Simulation summary

HSE run on Cd₃STe₂ (space group No. 44) finished: calculated bandgap energy = 1.40 eV